When a neutral Ge atom on Si's site in clean Si(001)-2x1 with its in-plane lattice constant changed by +3.0% (cell cross-section 2.51 nm² parallel to the surface) is calculated with HSE06-D3(BJ)//r2SCAN+rVV10 (remark: r2SCAN+rVV10 missed its lab check), the energy change on moving the atom from the ninth layer to the top layer is -0.28 eV, the second-layer (first subsurface layer) segregation energy, referenced to the ninth layer, negative if favourable is -0.02 eV, the layer-9-to-layer-3 segregation energy, inter-row position, negative values favour segregation is -0.05 eV, the E_seg, 9th → 3rd layer, under a dimer row (negative if favorable) is 0.07 eV, the layer-9-to-layer-4 segregation energy, inter-row position, negative values favour segregation is -0.04 eV and the energy of the atom in the fourth layer under a dimer row relative to the ninth layer is 0.03 eV.
When a neutral C atom on Si's site in clean Si(001)-2×1, calculated in a cell of four dimers (1.18 nm² cell) is calculated with RPBE//r2SCAN+rVV10 (remark: r2SCAN+rVV10 missed its lab check), the segregation energy from the ninth atomic layer to the top atomic layer (negative if favourable) is -0.72 eV, the segregation energy from the ninth atomic layer to the second atomic layer (negative if favourable) is -0.18 eV, the segregation energy from the ninth atomic layer to the third atomic layer (between the dimer rows) (negative if favourable) is 0.43 eV, the segregation energy from the ninth atomic layer to the third atomic layer (under a dimer row) (negative if favourable) is -0.65 eV, the segregation energy from the ninth atomic layer to the fourth atomic layer (between the dimer rows) (negative if favourable) is 0.34 eV and the segregation energy from the ninth atomic layer to the fourth atomic layer (under a dimer row) (negative if favourable) is -0.60 eV.
When a neutral Bi atom on Si's site in clean silicon (001) surface with a 2×1 reconstruction (cell cross-section 2.36 nm² parallel to the surface) is calculated with HSE06-D3(BJ)//r2SCAN+rVV10 (remark: r2SCAN+rVV10 missed its lab check; its electronic state is in doubt), the energy change on moving the atom from the ninth layer to the top layer is -2.14 eV, the second-layer (first subsurface layer) segregation energy, referenced to the ninth layer, negative if favourable is -0.57 eV, the layer-9-to-layer-3 segregation energy, inter-row position, negative values favour segregation is -0.43 eV, the E_seg, 9th → 3rd layer, under a dimer row (negative if favorable) is -0.07 eV, the layer-9-to-layer-4 segregation energy, inter-row position, negative values favour segregation is -0.40 eV and the energy of the atom in the fourth layer under a dimer row relative to the ninth layer is -0.21 eV.
When a neutral Sb atom on Ge's site in Cl-covered Ge(001)-2×1 (1.28 nm² cell) is calculated with HSE06-D3(BJ)//r2SCAN+rVV10 (remark: r2SCAN+rVV10 missed its lab check; its electronic state is in doubt), the energy change on moving the atom from the ninth layer to the top layer is -0.26 eV, the second-layer (first subsurface layer) segregation energy, referenced to the ninth layer, negative if favourable is -0.16 eV, the layer-9-to-layer-3 segregation energy, inter-row position, negative values favour segregation is -0.12 eV, the E_seg, 9th → 3rd layer, under a dimer row (negative if favorable) is -0.14 eV, the layer-9-to-layer-4 segregation energy, inter-row position, negative values favour segregation is -0.13 eV and the energy of the atom in the fourth layer under a dimer row relative to the ninth layer is -0.05 eV.